Simulation summary

PBE predicts that CsSiBO$_4$ (P6$_3$mc) has a calculated density of 4.19 g/cm3, a decomposition energy ΔE$_d$ (compound minus competing phases) of 122 meV atom⁻¹ and a cohesive energy of 5.83 eV/atom.

r2SCAN predicts that C$_3$HS$_5$Cl (P1) has a calculated density of 1.96 g/cm3, a decomposition energy ΔE$_d$ (compound minus competing phases) of 249 meV atom⁻¹ and a cohesive energy of 3.99 eV/atom.

r2SCAN predicts that Co$_2$FeAl intermetallic (F$\bar{4}$3m) has a calculated density of 7.35 g/cm3, a decomposition energy ΔE$_d$ (compound minus competing phases) of 12 meV atom⁻¹, a cohesive energy of 4.81 eV/atom and a total DOS at the Fermi energy of 0.20 per eV per atom.

r2SCAN+U predicts that Bi2FeAlO6 (C2/m) has a calculated density of 7.43 g/cm3.

r2SCAN+U predicts that lithium iron oxide (Li$_2$FeO$_3$) (Fdd2) has a calculated density of 3.82 g/cm3 and a decomposition energy ΔE$_d$ (compound minus competing phases) of 2 meV atom⁻¹.

r2SCAN predicts that cubic cadmium selenide (F$\bar{4}$3m) has a calculated density of 5.51 g/cm3, a decomposition energy ΔE$_d$ (compound minus competing phases) of -415 meV atom⁻¹ and a cohesive energy of 2.56 eV/atom. As measured, CdSe (F-43m) has a density of 5.74 g/cm³ (zincblende, 300 K). As measured, CdSe (P63mc) has a cohesive energy of 484 kJ/mol (heats of formation).

r2SCAN+rVV10 gives potassium thioarsenite (P2$_1$3) a calculated density of 2.39 g/cm3, a decomposition energy ΔE$_d$ (compound minus competing phases) of -61 meV atom⁻¹ and a cohesive energy of 3.28 eV/atom.

r2SCAN+rVV10 predicts that mercury gold sulfide (HgAu$_2$S$_2$) (P2$_1$2$_1$2$_1$) has a calculated density of 9.60 g/cm3, a decomposition energy ΔE$_d$ (compound minus competing phases) of -7 meV atom⁻¹ and a cohesive energy of 3.04 eV/atom.

r2SCAN gives BaAl2O(BO3)2 (C2) (no spin) a calculated density of 2.84 g/cm3 and a cohesive energy of 6.48 eV/atom.

r2SCAN predicts that Cu$_2$SiTe$_3$ (C222$_1$) has a calculated density of 5.73 g/cm3, a decomposition energy ΔE$_d$ (compound minus competing phases) of 27 meV atom⁻¹ and a cohesive energy of 3.31 eV/atom. As measured, Cu2SiTe3 (phase not stated) has a density of 5.47 g/cm³.

r2SCAN+rVV10 predicts that holmium oxybromide (P4/ncc) has a calculated density of 6.73 g/cm3 and a decomposition energy ΔE$_d$ (compound minus competing phases) of 17 meV atom⁻¹.

r2SCAN+rVV10 gives potassium chromium sulfide (K$_2$Cr$_3$S$_4$) (Fmmm) a calculated density of 2.98 g/cm3, a decomposition energy ΔE$_d$ (compound minus competing phases) of 67 meV atom⁻¹ and a cohesive energy of 3.89 eV/atom.

r2SCAN gives hafnium iridium silicide (HfIrSi) (P$\bar{6}$2m) a calculated density of 14.12 g/cm3, a decomposition energy ΔE$_d$ (compound minus competing phases) of 29 meV atom⁻¹, a cohesive energy of 7.18 eV/atom and a total DOS at the Fermi energy of 0.42 per eV per atom.

PBE predicts that lithium silicide (Li$_9$Si$_2$) (R$\bar{3}$m) has a calculated density of 1.18 g/cm3, a decomposition energy ΔE$_d$ (compound minus competing phases) of 22 meV atom⁻¹, a cohesive energy of 2.33 eV/atom and a total DOS at the Fermi energy of 0.32 per eV per atom.

r2SCAN+U gives Co$_4$OBr$_6$ (F$\bar{4}$3m) a calculated density of 4.14 g/cm3.

r2SCAN+rVV10 predicts that Cs$_2$GaIO$_6$ (P$\bar{3}$m1) has a calculated density of 5.08 g/cm3 and a cohesive energy of 3.65 eV/atom.

r2SCAN predicts that barium titanium vanadium fluoride (BaTiVF$_7$) (Cc) has a calculated density of 4.53 g/cm3 and a cohesive energy of 5.40 eV/atom.

PBE predicts that Be(HF$_2$)$_2$ (I$\bar{4}$2d) has a calculated density of 1.38 g/cm3, a decomposition energy ΔE$_d$ (compound minus competing phases) of -14 meV atom⁻¹ and a cohesive energy of 4.12 eV/atom.

r2SCAN gives lutetium zirconium sulfide (Lu$_2$ZrS$_4$) (P2/m) a calculated density of 6.40 g/cm3, a decomposition energy ΔE$_d$ (compound minus competing phases) of 88 meV atom⁻¹, a cohesive energy of 5.84 eV/atom and a total DOS at the Fermi energy of 0.31 per eV per atom.

r2SCAN+U+rVV10 predicts that ordered MnBr$_{1.5}$Cl$_{0.5}$ (P2$_1$) has a calculated density of 4.20 g/cm3 and a decomposition energy ΔE$_d$ (compound minus competing phases) of 38 meV atom⁻¹.

r2SCAN gives actinium manganese oxide (AcMnO$_3$) (Imma) a calculated density of 8.77 g/cm3, a cohesive energy of 6.08 eV/atom and a total DOS at the Fermi energy of 0.108 per eV per atom.

r2SCAN+U gives Co2O(AsO4) (C2/c) a calculated density of 4.97 g/cm3 and a total DOS at the Fermi energy of 0.016 per eV per atom.

r2SCAN+rVV10 gives nickel vanadium bromide (NiV$_2$Br$_6$) (P2/m) a calculated density of 4.98 g/cm3, a decomposition energy ΔE$_d$ (compound minus competing phases) of 40 meV atom⁻¹ and a cohesive energy of 3.68 eV/atom.

r2SCAN predicts that Li$_3$La$_3$Bi$_4$ intermetallic (I$\bar{4}$3d) has a calculated density of 7.83 g/cm3, a decomposition energy ΔE$_d$ (compound minus competing phases) of 174 meV atom⁻¹ and a cohesive energy of 3.45 eV/atom.